With HSE12s, we obtain for the Ba1 Mg1 (101) surface (P4/mmm) (12.1 Å slab) (remark: doubtful: it includes the strain energy of another functional's geometry) a γ_surf of 0.4 J m⁻².

With vdW-DF3-opt1, we obtain for the Ca1 In2 Pd1 (001) surface (Cmcm) (11.6 Å slab) (remark: doubtful: it includes the strain energy of another functional's geometry) a γ_surf of 1.2 J m⁻².

With PBEsol, we obtain for the Fr1 Sc1 Se2 (11-20) surface (P63/mmc) (8.0 Å slab) a γ_surf of 0.3 J m⁻².

Calculations on the Bi1 Br1 Mg1 S2 (100) surface (C2/m) (6.3 Å slab) with vdW-DF-C09 (remark: doubtful: it includes the strain energy of another functional's geometry) yield a γ_surf of 0.7 J m⁻².

With r2SCAN, we obtain for the (010) surface of Y2ScAlO6 (P21/c) (8.3 Å film) a γ_surf of 1.5 J m⁻².

With LDA, we obtain for the (10-10) surface of Sc3ZnAl3Ge2 (P-62m) (17.6 Å film) (remark: doubtful: it includes the strain energy of another functional's geometry) a γ_surf of 1.4 J m⁻².

Calculations on the D1a WNi4 (101) surface (6.0 Å slab) with SevenNet-l3i5 (machine-learned potential) yield a γ_surf of 2.8 J m⁻².

Calculations on the Cu4 Pt7 (010) surface (P-1) (4.6 Å slab) with HSE06 (remark: doubtful: it includes the strain energy of another functional's geometry) yield a γ_surf of 2.0 J m⁻².

With PBEsol, we obtain for the (0001) surface of Ti3Nb2Al2 (R-3m) (13.3 Å film) a γ_surf of 2.6 J m⁻².

With r2SCAN+SOC, we obtain for the (10-10) surface of Ca2Pd6Ge3 (P-62m) (18.9 Å film) (remark: doubtful: it includes the strain energy of another functional's geometry) a γ_surf of 1.0 J m⁻².

Calculations on the Ni5 Sc4 Zn1 (110) surface (P4/mmm) (4.4 Å slab) with PBEsol yield a γ_surf of 1.4 J m⁻².

Calculations on the (100) surface of MnFe2B (I-4) (8.3 Å film) with PET-OMat-S (machine-learned potential) yield a γ_surf of 2.8 J m⁻².

With PBEsol, we obtain for the Ba1 O6 Ru2 (11-20) surface (P-31m) (5.3 Å slab) a γ_surf of 0.6 J m⁻².

With MACE-MPA-0 (machine-learned potential), we obtain for the Ru5 Sn1 Ti4 (110) surface (P4/mmm) (8.7 Å slab) a γ_surf of 2.0 J m⁻².

With HSE06, we obtain for the (110) surface of Mg4Pt5Al (P4/mmm) (8.3 Å film) (remark: doubtful: it includes the strain energy of another functional's geometry) a γ_surf of 1.5 J m⁻².

Calculations on the Bi1 In1 N2 Ti4 (11-20) surface (P-6m2) (4.8 Å slab) with r2SCAN+SOC (remark: doubtful: it includes the strain energy of another functional's geometry) yield a γ_surf of 1.4 J m⁻².

With HSE06, we obtain for the (100) surface of PtAg3 (I4/mmm) (8.1 Å film) (remark: doubtful: it includes the strain energy of another functional's geometry) a γ_surf of 1.1 J m⁻².

With HSE06, we obtain for the (110) surface of ZrCu2Ga (Fm-3m) (6.5 Å film) (remark: doubtful: it includes the strain energy of another functional's geometry) a γ_surf of 1.7 J m⁻².

Calculations on the (110) surface of NbRhAu (I4mm) (4.7 Å film) with LDA (remark: doubtful: it includes the strain energy of another functional's geometry) yield a γ_surf of 1.8 J m⁻².

With PBEsol+D3(BJ), we obtain for the Cd4 Hg1 S4 Se1 (010) surface (Imm2) (4.2 Å slab) (remark: doubtful: it includes the strain energy of another functional's geometry) a γ_surf of 0.6 J m⁻².

With PBEsol, we obtain for the Au1 Br6 Cs2 Mn1 (100) surface (I4/mmm) (15.4 Å slab) a γ_surf of 0.1 J m⁻².

With HSEsol, we obtain for the Fe1 Ga4 Rh5 (110) surface (P4/mmm) (4.2 Å slab) (remark: doubtful: it includes the strain energy of another functional's geometry) a γ_surf of 2.0 J m⁻².

With r2SCAN+SOC, we obtain for the (10-10) surface of La3RhAl3Sn2 (P-62m) (12.9 Å film) (remark: doubtful: it includes the strain energy of another functional's geometry) a γ_surf of 0.9 J m⁻².

Calculations on the Ni1 Sn5 Y3 (10-10) surface (P-62m) (13.3 Å slab) with r2SCAN yield a γ_surf of 0.5 J m⁻².

Calculations on the Cs2 I3 K1 (11-20) surface (P-3m1) (5.2 Å slab) with HSE06 yield a γ_surf of 0.1 J m⁻².

Calculations on the (10-10) surface of TaAu5 (P-62m) (12.8 Å film) with optB88-vdW (remark: doubtful: it includes the strain energy of another functional's geometry) yield a γ_surf of 1.6 J m⁻².

With r2SCAN+D3(BJ)-ATM, we obtain for the Al1 O3 V1 (100) surface (P21/m) (9.8 Å slab) (remark: not the ground state; doubtful: it includes the strain energy of another functional's geometry) a γ_surf of 1.7 J m⁻².

Calculations on the Co3 Nb1 Ti2 (001) surface (Imma) (5.9 Å slab) with HSE06 (remark: doubtful: it includes the strain energy of another functional's geometry) yield a γ_surf of 2.7 J m⁻².

With LDA, we obtain for the (0001) surface of Au2Sb (P63/mmc) (4.3 Å film) (remark: doubtful: it includes the strain energy of another functional's geometry) a γ_surf of 1.6 J m⁻².

With PBEsol, we obtain for a (001)-oriented surface of padmaite (PdBiSe) (6.4 Å slab) a γ_surf of 0.5 J m⁻².

With PBEsol, we obtain for the Ge1 Ru2 Si1 (001) surface (P21) (4.8 Å slab) a γ_surf of 2.3 J m⁻².

Calculations on the La1 O1 S1 (110) surface (Cmce) (5.4 Å slab) with MACE-MPA-0 (machine-learned potential) yield a γ_surf of 0.9 J m⁻².